DFT results

| Crystal | Space group | Theory | Real part of the dielectric constant at a wavelength of 633 nm | Imaginary permittivity ε″ at 633 nm |
|---|---|---|---|---|
| YCu3Zn2 | P6/mmm, #191 | DFT-r2SCAN | -11 | 6.8 |